Computed values

We ran DFT (r2SCAN) on ordered Sr0.5Ca0.5Ni4Sn2 [I422] (+2.4% (110) biaxial strain) and found that its density of states within about 0.4 eV of the Fermi level is 0.704 states/eV per atom, its energy relative to the unstrained cell is 7.654 meV/atom and its mean in-plane stress, positive in tension is 3.188 GPa.